Formula  Symmetry  Functional  Remark  Result
CoAl2  Fm-3m  DFT-LDA  -  theoretical energy gap 0.0 eV
tetragonal YTi<sub>2</sub>Rh<sub>3</sub>  No. 123  r2SCAN meta-GGA  without LO-TO splitting  highest optical phonon frequency at Γ 289 cm^-1
tetragonal Ag<sub>2</sub>HgGeTe<sub>4</sub>  No. 82  MACE-MPA-0 (machine-learned potential)  -  volume 34 Å³ per atom
tetragonal Al<sub>2</sub>S<sub>3</sub>  No. 109  r2SCAN meta-GGA  doubtful: two programs disagree under PBEsol  mean nearest-neighbor separation 2.231 Å; lattice constant c 10.58 Å; avg. NN distance at the Al site (4 neighbors) 2.273 Å